Computed values

According to rev-vdW-DF2, the band of the symmetric Si-N stretch of N bonded to two C and Si (one mode per cell) at the reacting site after the step O-H* + SiMe2(NMe2)2 → O-SiMe(NMe2)2* + CH4 on SiO2(101) (α-cristobalite, 4.9 single silanols/nm²) (simulation cell of 1.6 nm²) (remark: such values missed their lab check in r2SCAN+rVV10; the product may have lower forms; less sure, as it couples to atoms that were held) has a harmonic wavenumber of 555 cm-1.
According to PBEsol at r2SCAN's lattice, the hydrogen-zinc pair (H(i)–Zn(Si)) in diamond cubic Si (Fd-3m, cubic) (charge -1, Cs symmetry, local vibrational mode: the highest of 2, mainly a stretch of Si-H) (remark: rough, as the stretch pulls hard on its neighbours) has a harmonic wavenumber (64-site cell, one k-point) of 1808 cm-1.